Computed values

CsPt<sub>2</sub>Se<sub>3</sub> [R-3m, no. 166] / HSE06@PBE / calculated band gap: 1.71 eV
Hf<sub>2</sub>Zr<sub>3</sub>O<sub>10</sub> [I4/mmm, no. 139], (001) in-plane biaxial strain of +1% / PET-OMAD-S (machine-learned potential) / energy relative to the unstrained cell: 4.062 meV/atom / mean in-plane stress, positive in tension: 5.922 GPa
MgZnTe<sub>2</sub> [P3m1, no. 156] / PBEsol / lowest optical phonon at the zone centre (negative if imaginary): 35.57 cm⁻¹
InBPAs [Pmm2, no. 25] / PBE / shear modulus (Hill average): 42.82 GPa / Young's modulus (Hill average): 109.4 GPa
CoFe [Cmmm, no. 65], +0.5% axial strain in the [001] direction / PBEsol / spin polarisation near the Fermi level: -64.06 % / uniaxial stress, positive in tension: 1.272 GPa
CO<sub>2</sub> [Fd-3m, no. 227] / PBEsol+D3(BJ) / formation energy: -0.40 eV per atom
ThAu [Cmcm, no. 63], (001) in-plane biaxial strain of +1.5% / r2SCAN+D4 / density of states within about 0.2 eV of the Fermi level: 1.046 states/eV per atom / mean Fermi velocity: 3.389 10⁵ m/s
TaSnS<sub>2</sub>Se<sub>2</sub>, sheet / WC / density of states within about 0.2 eV of the Fermi level: 0.413 states/eV per atom
CaCl<sub>2</sub> [Fm-3m, no. 225], (001) in-plane biaxial strain of +1% / AM05 / static dielectric constant: 11.6 [experiment: unstrained CaCl2 (deformed rutile, Pnnm): static permittivity = 10.5]
Ba<sub>2</sub>TaZrO<sub>6</sub> [P4/mmm, no. 123], pressure: 5 GPa / PBEsol / density of states within about 0.2 eV of the Fermi level: 0.180 states/eV per atom
double perovskite Cs<sub>2</sub>NaScCl<sub>6</sub> / PBE / volume: 30.3 Å³ per atom
rock salt YS, at the lattice parameters of ErS / PBE (remark: without LO-TO splitting) / highest zone-center phonon frequency: 269 cm⁻¹
Ag<sub>2</sub>BiS<sub>3</sub> [P2<sub>1</sub>/c, no. 14] / PET-OMat-S (machine-learned potential) / volume: 25.0 Å³ per atom
fluorite-type CoSi<sub>2</sub> [Fm-3m, no. 225] / r2SCAN (remark: without LO-TO splitting) / highest zone-center phonon frequency: 348 cm⁻¹
ZrWMo2N4 [P2/m], at 3 GPa / r2SCAN / density of states within about 0.2 eV of the Fermi level: 0.444 states/eV per atom
GeGa2Te4 [R-3m], on the lattice of GeSc2Te4 / rev-vdW-DF2 / density of states within about 0.2 eV of the Fermi level: 0.637 states/eV per atom
Ti<sub>3</sub>MoAl<sub>8</sub> [Imm2, no. 44], (001) in-plane biaxial strain of -3% / PBEsol / density of states within about 0.4 eV of the Fermi level: 0.521 states/eV per atom / energy relative to the unstrained cell: 21.86 meV/atom / mean in-plane stress, positive in tension: -7.983 GPa
Al<sub>2</sub>PAs [P3m1, no. 156], at the lattice parameters of Ga<sub>2</sub>PAs / HSE06 / calculated smallest direct gap: 2.623 eV
rutile (TiO<sub>2</sub>), +4.5% shear, axes [001] and [100] / PET-MAD-S 1.6 (machine-learned potential) / energy relative to the unstrained cell: 8.036 meV/atom / shear stress: 5.479 GPa
Pt4S3Se3Te2 [Pm], -1.6% uniaxial strain along [010] / PET-OMat-S (machine-learned potential) (remark: doubtful: it relaxed to a cell whose proportions differ from the given one's by over 8%) / volume: 23.8 Å³ per atom
In2AlAs3 [P3m1] / PET-OMAD-S (machine-learned potential) / shear modulus (Hill average): 27.28 GPa / Young's modulus (Hill average): 70.57 GPa / elastic constant C11: 99.19 GPa / elastic constant C12: 38.80 GPa / elastic constant C13: 32.12 GPa / elastic constant C33: 108.1 GPa
B<sub>4</sub>P<sub>2</sub>AsSb [R3m, no. 160] / PBE / bulk modulus: 133 GPa
RbKO [P4/nmm] / r2SCAN (remark: doubtful) / hole mass (harmonic mean over directions): 3.663 m_e
HgZn<sub>2</sub>SeTe<sub>2</sub> [P3m1, no. 156], (0001) in-plane biaxial strain of -3.6% / PBE+D3 / energy relative to the unstrained cell: 20.77 meV/atom / mean in-plane stress, positive in tension: -3.348 GPa
PbHfO<sub>3</sub> [Cm, no. 8] / PBE / density: 9.784 g/cm³ / mean distance to the nearest neighbour: 2.156 Å / lattice constant a: 14.59 Å / lattice constant b: 3.287 Å / lattice constant c: 6.142 Å / β of the conventional cell: 91.85 °
HgB2ZrO6 [R-3] / PBEsol / mean electron effective mass: 0.80 electron masses
wurtzite ZnSe [P6<sub>3</sub>mc, no. 186], (0001) in-plane biaxial strain of +0.75% / PBEsol / strain normal to the (0001) plane: -0.456 %
GaSc<sub>3</sub>O<sub>6</sub> [R3, no. 146], +2% equibiaxial strain in (0001), other strain components zero / PBEsol / calculated band gap: 4.08 eV
La<sub>2</sub>OSe<sub>2</sub> [Pnma, no. 62] / MACE-MPA-0+D3(BJ) (machine-learned potential) / formation energy: -2.71 eV per atom
Ag<sub>2</sub>TaNbO<sub>6</sub> [R3, no. 146], (0001) in-plane biaxial strain of +1.5% / HSE06@PBE / calculated band gap: 3.83 eV
K<sub>2</sub>Cr<sub>2</sub>Sb<sub>2</sub>O<sub>7</sub> [C2/m, no. 12] / PBE+U / net magnetic moment: 0.00 μB per atom
HfPtSe<sub>2</sub>Te<sub>2</sub> [P2/m, no. 10] / PBE+D3(BJ) / lowest optical phonon at the zone centre (negative if imaginary): -80.33 cm⁻¹